Calculations on orthorhombic V₂O₅ [Pmmn, no. 59] ((100) plane strained biaxially by +1.5%) with DFT (PBEsol) yield a lowest optical phonon at the zone centre (negative if imaginary) of 66.16 cm⁻¹, a mean electronic relative permittivity of 5.337 and a long-wavelength refractive index (mean over directions) of 2.310. Measurements on unstrained V2O5 (Pmmn) find an electronic permittivity of 4 and a refractive index of 2.42.
With r2SCAN meta-GGA, we obtain for BeMg3SeTeS2 [Cm] (+0.8% uniaxial strain along [010]) a lowest optical phonon at the zone centre (negative if imaginary) of 65.38 cm⁻¹, a mean electronic relative permittivity of 4.577 and a long-wavelength refractive index (mean over directions) of 2.139.
With HSE06 hybrid DFT, we obtain for MoCs₂F₅ [P4/mmm, no. 123] ((001) plane strained biaxially by +0.75%) (remark: not the ground state) a lowest optical phonon at the zone centre (negative if imaginary) of 36.07 cm⁻¹.
Calculations on Au6BSn2 [Fm-3m] with DFT (PBEsol) yield a lowest optical phonon at the zone centre (negative if imaginary) of 30.16 cm⁻¹.
With GAM, we obtain for cubic HfO₂ [Fm3̄m, no. 225] a lowest optical phonon at the zone centre (negative if imaginary) of 182.1 cm⁻¹.
Calculations on KRbCl₂ [Fm3̄m, no. 225] with revPBE0 yield a lowest optical phonon at the zone centre (negative if imaginary) of 76.66 cm⁻¹.
With N12, we obtain for L21 GaNi₂Ta a lowest optical phonon at the zone centre (negative if imaginary) of 152.5 cm⁻¹.
Calculations on ZnIrHfMg [F4̄3m, no. 216] with BLYP yield a lowest optical phonon at the zone centre (negative if imaginary) of 92.74 cm⁻¹.
With HSE06+D3(BJ), we obtain for 2H-TaSe₂ (+1.12% [11̄00]/[0001] shear strain) a lowest optical phonon at the zone centre (negative if imaginary) of 22.45 cm⁻¹.
With DFT (PBEsol), we obtain for Sn₄Ge₇Si [P3m1, no. 156] ((0001) biaxial strain, ε∥ = -3%, ε⊥ = 0) a lowest optical phonon at the zone centre (negative if imaginary) of 21.84 cm⁻¹.
Calculations on SnCuScMg [F4̄3m, no. 216] with BLYP yield a lowest optical phonon at the zone centre (negative if imaginary) of 80.44 cm⁻¹.
Calculations on LuLiOS [P4/nmm, no. 129] with PET-MAD-S 1.6+D3(BJ) (machine-learned potential) yield a lowest optical phonon at the zone centre (negative if imaginary) of 54.64 cm⁻¹, a mean lattice thermal conductivity at 300 K of 9.045 W/(m K), a lattice thermal conductivity across the c axis at 300 K of 11.68 W/(m K), a lattice thermal conductivity along the c axis at 300 K of 3.769 W/(m K) and a mean lattice thermal conductivity at 300 K with a single isotope of each element of 9.286 W/(m K).
Calculations on PdAu [I4₁/amd, no. 141] with HSE06 hybrid DFT yield a lowest optical phonon at the zone centre (negative if imaginary) of 110.0 cm⁻¹.
Calculations on ZnCd4S4Te [I-4] with MACE-MPA-0 (machine-learned potential) yield a lowest optical phonon at the zone centre (negative if imaginary) of 49.18 cm⁻¹.
With DFT (PBEsol), we obtain for CdMgSSe [Pmm2, no. 25] ((010) plane strained biaxially by -0.8%) a lowest optical phonon at the zone centre (negative if imaginary) of 62.33 cm⁻¹, a mean lattice thermal conductivity at 300 K of 7.606 W/(m K) and a mean lattice thermal conductivity at 300 K with a single isotope of each element of 7.835 W/(m K).
With HSE06 hybrid DFT, we obtain for Ti₂Hf₂O [P3̄m1, no. 164] a lowest optical phonon at the zone centre (negative if imaginary) of 78.56 cm⁻¹.